When rutile TiO2 [P42/mnm] is calculated with r2SCAN, the a is 4.597 Å and the c is 2.954 Å. As measured, TiO2 (P42/mnm) has a = 4.59 Å (tP6).